DFT results

[r2SCAN+rVV10] SrAu3 (Pnma): elongation of the equilibrium crystal habit = 1.08, equilibrium crystal shape (ECS) flatness = 1.01, dominant facet family's share of the equilibrium crystal shape (ECS) area = 25 %, weighted surface energy of the Wulff shape = 0.952 J m⁻², energy of formation of a 5 nm nanocrystal = -0.407 eV per atom, equilibrium crystal shape (ECS) sphericity Ψ = 0.96
[r²SCAN] ZnTi4N3 (P63/mmc, #194): elongation of the equilibrium crystal habit = 1.13, equilibrium crystal shape (ECS) flatness = 1, dominant facet family's share of the equilibrium crystal shape (ECS) area = 45 %, weighted surface energy of the Wulff shape = 1.93 J m⁻², energy of formation of a 5 nm nanocrystal = -1.373 eV per atom, equilibrium crystal shape (ECS) sphericity Ψ = 0.92
[r²SCAN] ScTe (P63/mmc): elongation of the equilibrium crystal habit = 1.25, equilibrium crystal shape (ECS) flatness = 1, dominant facet family's share of the equilibrium crystal shape (ECS) area = 51 %, weighted surface energy of the Wulff shape = 0.61 J m⁻², energy of formation of a 5 nm nanocrystal = -1.197 eV per atom, equilibrium crystal shape (ECS) sphericity Ψ = 0.92
[r²SCAN] La3Nb8O24 (C2/m, #12) (remark: with most of the surface rearranged): elongation of the equilibrium crystal habit = 1.07, equilibrium crystal shape (ECS) flatness = 1.003, dominant facet family's share of the equilibrium crystal shape (ECS) area = 32 %, weighted surface energy of the Wulff shape = 1.03 J m⁻², energy of formation of a 5 nm nanocrystal = -3.030 eV per atom, equilibrium crystal shape (ECS) sphericity Ψ = 0.93
[r²SCAN] alpha-PbO2-type GeO2 (Pbcn): elongation of the equilibrium crystal habit = 1.02, equilibrium crystal shape (ECS) flatness = 1.163, dominant facet family's share of the equilibrium crystal shape (ECS) area = 31 %, weighted surface energy of the Wulff shape = 1.41 J m⁻², energy of formation of a 5 nm nanocrystal = -1.680 eV per atom, equilibrium crystal shape (ECS) sphericity Ψ = 0.95
[r2SCAN+rVV10] Hg3Se2S (Imm2, #44): elongation of the equilibrium crystal habit = 1.25, equilibrium crystal shape (ECS) flatness = 1.04, dominant facet family's share of the equilibrium crystal shape (ECS) area = 40 %, weighted surface energy of the Wulff shape = 0.305 J m⁻², energy of formation of a 5 nm nanocrystal = -0.148 eV per atom, equilibrium crystal shape (ECS) sphericity Ψ = 0.92
[r2SCAN+rVV10] HgSnAs2 (I-42d): elongation of the equilibrium crystal habit = 1.03, equilibrium crystal shape (ECS) flatness = 1, dominant facet family's share of the equilibrium crystal shape (ECS) area = 42 %, weighted surface energy of the Wulff shape = 0.574 J m⁻², energy of formation of a 5 nm nanocrystal = 0.091 eV per atom, equilibrium crystal shape (ECS) sphericity Ψ = 0.96
[r2SCAN+rVV10] Dy2SbSe (Pmmn, #59): elongation of the equilibrium crystal habit = 1, equilibrium crystal shape (ECS) flatness = 1.023, weighted surface energy of the Wulff shape = 0.71 J m⁻², energy of formation of a 5 nm nanocrystal = -1.555 eV per atom, equilibrium crystal shape (ECS) sphericity Ψ = 0.81